First-principles data

* [MoO(C₂H₃O₂)(OH)₂(H₂O)₂] in aqueous solution, distorted octahedral, doublet, ligand bound by 1 carboxyl O; ligand, in any protonation state: acetate: ωB97M-V/SMD//B3LYP-D4 with no outer waters Wiberg bond order from Mo to the ligand's carboxyl O 0.45, Wiberg bond order from Mo to oxo 1.86, lowest Wiberg bond order from Mo to hydroxide 0.73, highest Wiberg bond order from Mo to hydroxide 0.83, lowest Wiberg bond order from Mo to water 0.17, highest Wiberg bond order from Mo to water 0.27